Crystal; Symmetry; Method; E_f [eV atom⁻¹]
Sc₆SiSe₅; C2/m; r²SCAN; -1.70